First-principles data

| Crystal | Space group | System | Theory | Result |
|---|---|---|---|---|
| CdPbS2(10-10) surface | R-3m, rhombohedral | thickness t = 6.9 Å | DFT (PBEsol) | average nearest-neighbor distance 2.577 angstrom; slab thickness between the outermost nuclei 6.549 angstrom; smallest interatomic separation 2.473 angstrom |
| In | - | (110) film, about 13 Å thick, with Ta for the outermost In | DFT (PBEsol) | average nearest-neighbor distance 2.904 angstrom; vertical distance between the top and bottom atoms 9.454 angstrom; distance from a substituted site to the nearest host atom in the film 2.832 angstrom |